Computed values

Calculations on Ni2K3O4 (space group Cmcm) with r2SCAN+U yield a magnetic moment per atom of 0.00 Bohr magnetons per atom.
With r2SCAN+rVV10, we obtain for Sn2Zn4SeS3Cl8 (space group Pm) a magnetic moment per atom of 0.00 Bohr magnetons per atom.
Calculations on CsY7Bi2Te6 (space group R-3m) with r2SCAN+rVV10 yield a magnetic moment per atom of 0.00 Bohr magnetons per atom.
Calculations on W2CsO6 (space group Fd-3m) with r2SCAN+rVV10 yield a magnetic moment per atom of 0.11 Bohr magnetons per atom.
With r2SCAN meta-GGA, we obtain for HgGe22P6H6 (space group R-3) a magnetic moment per atom of 0.00 Bohr magnetons per atom.
With r2SCAN+rVV10, we obtain for GaSiTe (space group R-3m) a magnetic moment per atom of 0.00 Bohr magnetons per atom.
Calculations on Co3P (space group P4/nmm) with r2SCAN meta-GGA (remark: the magnetic order is undecided) yield a magnetic moment per atom of 0.49 Bohr magnetons per atom.
With r2SCAN meta-GGA, we obtain for Sr3NdO4 (space group Pm-3m) (remark: 4f moments left out) a magnetic moment per atom of 0.00 Bohr magnetons per atom.
Calculations on AlHg2CuTe4 (space group I-4) with HSE06 hybrid DFT yield a magnetic moment per atom of 0.00 Bohr magnetons per atom.
Calculations on Bi2Cd5 (space group R-3m) with r2SCAN+D4 yield a magnetic moment per atom of 0.00 Bohr magnetons per atom.
With GGA-PBEsol, we obtain for Hf4CN3 (space group P4/mmm) a magnetic moment per atom of 0.00 Bohr magnetons per atom.
With r2SCAN+U, we obtain for Mn9Nd7O28 (space group Pm) (remark: 4f moments left out) a magnetic moment per atom of 0.64 Bohr magnetons per atom.
With HSE06+D3, we obtain for CsCl3 (space group R-3m) a magnetic moment per atom of 0.00 Bohr magnetons per atom.
With r2SCAN+U, we obtain for Mn2GeO4 (space group Fd-3m) a magnetic moment per atom of 0.00 Bohr magnetons per atom.
With r2SCAN meta-GGA, we obtain for Cu2NaAsSe4 (space group I-42m) a magnetic moment per atom of 0.00 Bohr magnetons per atom.
With r2SCAN meta-GGA, we obtain for Zr2CN (space group P4/mmm) a magnetic moment per atom of 0.00 Bohr magnetons per atom.
With r2SCAN meta-GGA, we obtain for marcasite lithium superoxide a magnetic moment per atom of 0.00 Bohr magnetons per atom.
Calculations on r-boron monosulfide (space group R-3m) with r2SCAN meta-GGA yield a magnetic moment per atom of 0.00 Bohr magnetons per atom.
With rev-vdW-DF2, we obtain for TaSn3Se2 (space group P63/mmc) a magnetic moment per atom of 0.00 Bohr magnetons per atom.
With r2SCAN meta-GGA, we obtain for WCaON2 (space group Pna21) a magnetic moment per atom of 0.00 Bohr magnetons per atom.
Calculations on silver bismuth telluride (space group R-3m) with r2SCAN+rVV10 yield a magnetic moment per atom of 0.00 Bohr magnetons per atom.
With r2SCAN meta-GGA, we obtain for MnP-type tungsten phosphide (space group Pnma) a magnetic moment per atom of 0.00 Bohr magnetons per atom.
With r2SCAN+rVV10, we obtain for Ga19P7Se13 (space group Cm) a magnetic moment per atom of 0.00 Bohr magnetons per atom.
With r2SCAN meta-GGA, we obtain for Zr2MgN3 (space group Immm) a magnetic moment per atom of 0.00 Bohr magnetons per atom.
With r2SCAN meta-GGA, we obtain for Mg2AsP (space group P212121) a magnetic moment per atom of 0.00 Bohr magnetons per atom.
With r2SCAN+rVV10, we obtain for BiSbTe3 (space group P2/m) a magnetic moment per atom of 0.00 Bohr magnetons per atom.
With GGA-PBEsol, we obtain for ZnSc2B6 (space group P6/mmm) a magnetic moment per atom of 0.00 Bohr magnetons per atom.
Calculations on SnHfSe4 (space group P2/m) with HSE06+D3 yield a magnetic moment per atom of 0.00 Bohr magnetons per atom.
With optB86b-vdW, we obtain for tin monosulfide (space group P4/nmm) a magnetic moment per atom of 0.00 Bohr magnetons per atom.
Calculations on Ru2ZrGe (space group Fm-3m) with r2SCAN+rVV10 yield a magnetic moment per atom of 0.00 Bohr magnetons per atom.
With r2SCAN meta-GGA, we obtain for Sr6Y2ZrN6 (space group P-31m) a magnetic moment per atom of 0.00 Bohr magnetons per atom.
Calculations on Zn3(PO4)2 (space group R-3m) with GGA-PBEsol yield a magnetic moment per atom of 0.00 Bohr magnetons per atom.